First-principles data

We ran r2SCAN with HSE06 band edges on substitutional Si on the Al site in Al4 Ca1 S7 (No. 31) (site multiplicity 4, Wyckoff letter b, coordinates 0.12, 0.65, 0.22) and found that its ε(−1/+1) − Ev is 3.31 eV and its Ec − ε(−1/+1) is 1.20 eV.